DFT results

Q: What does r2SCAN meta-GGA give for CsIr2SnAs in I4mm?
A: The net magnetization is 0.00 Bohr magnetons per atom.

Task: estimate the DFT (PBE) result for GaBN2 in I-42d.
Answer: net magnetization 0.00 Bohr magnetons per atom

Task: estimate the r2SCAN meta-GGA result for Li2EuSn in Fm-3m.
Answer: net magnetization 1.75 Bohr magnetons per atom

Task: estimate the r2SCANh result for V2O3F in Amm2.
Answer: net magnetization 0.50 Bohr magnetons per atom

Q: What does r2SCAN meta-GGA give for Na4O(N3)2 in Cmce?
A: The net magnetization is 0.00 Bohr magnetons per atom.

Q: What does r2SCAN+D4 give for AsI2F3 in I-4?
A: The net magnetization is 0.00 Bohr magnetons per atom.

Q: What does r2SCAN meta-GGA give for CuCo4S4 in P-42m?
A: The net magnetization is 0.55 Bohr magnetons per atom.

Task: estimate the r2SCAN meta-GGA result for Tl2AgGaF6 in R3.
Answer: net magnetization 0.00 Bohr magnetons per atom